First-principles data

When Pb2Sn2MgTe5 (R3m) is calculated with PBEsol, the cell volume per atom is 31 A^3/atom.